Computed values

Si, substitutional Te dopant (TeSi), in the q = 0 charge state | DFT-r2SCAN (remark: such values missed their lab check; one k-point can split like atoms by about 0.3 eV; the frozen core may make Si's shifts 10 to 20% too large) | initial-state Si 2p binding-energy shift from the perfect crystal (one atom 2.6 Å from the defect's centre) 0.67 eV | initial-state Si 2p binding-energy shift from the perfect crystal (mean over 3 atoms 2.7 Å from the defect's centre) 0.48 eV | initial-state Si 2p binding-energy shift from the perfect crystal (mean over 9 atoms 3.9 Å from the defect's centre, the lower in value of 2 sorts there) 0.12 eV | initial-state Si 2p binding-energy shift from the perfect crystal (mean over 3 atoms 3.9 Å from the defect's centre, the higher in value of 2 sorts there) 0.17 eV